The hydrogen-oxygen pair (H$_{\mathrm{i}}$–O$_{\mathrm{i}}$) in beta-trisilicon tetranitride (P6$_3$/m) (net spin 1 μB at charge 0 and 0 μB at charge -1, in a metastable form at charge -1) was studied in r2SCAN (remark: one charge is never the lowest (negative U); this method missed its lab check), where its transition level above valence band (0/-1) equals 0.81 eV and its transition level below conduction band (0/-1) equals 4.18 eV.